Computed values

amorphous In-Ga-Zn oxide (In:Ga:Zn = 1:3:6), O atom (bonded to 2 Ga and 1 Zn; to 2 Ga and 2 Zn without the defect; 3.35 Å from the defect) at an O vacancy (charge +2; the missing O was bonded to 1 Ga and 2 Zn; nearest metals Ga at 1.8 Å, Zn at 2.6 Å, Zn at 3.0 Å, Zn at 3.3 Å and Zn at 3.5 Å) | HSE06 on r2SCAN geometries (remark: such values missed their lab check; a learned potential made the glass; includes a lasting rearrangement of the glass) | C_Q(¹⁷O): 5.23 MHz
a-Ta2O5 with a surface OH coverage of 4.7 per nm², (ethylcyclopentadienyl)(pyrrolyl)ruthenium adsorbed, lateral cell area: 1.27 nm² | optB88-vdW//r2SCAN+rVV10 (remark: not checked against measurements; one patch of a glass that a learned potential made; the slab has a lower form) | molecular adsorption energy, E(surface + molecule) − E(surface) − E(molecule): -2.13 eV
amorphous oxide with a metal composition of In:Ga:Zn = 5:1:3, Zn atom (neighbours O at 1.93, 1.95, 1.98 and 2.06 Å; nearest metal Zn at 2.88 Å), melt-quench model no. 3, without defects | LAK ΔSCF on r2SCAN geometries (remark: not checked against measurements; a learned potential made the glass) | core-electron binding energy shift ΔCEBE of Zn 2p from the Zn mean in the defect-free film: -0.05 eV
gas-phase reaction Co(Me-amd)2 → CoH(Me-amd) + CH3NC(CH3)NCH2, Me-amd: N,N'-dimethylacetamidinate | ωB97M(2)//PBE0-D3(BJ) (remark: not checked against measurements; a ground state's spin is unsure) | heat of reaction, ΔH, at 298 K: 268.3 kJ/mol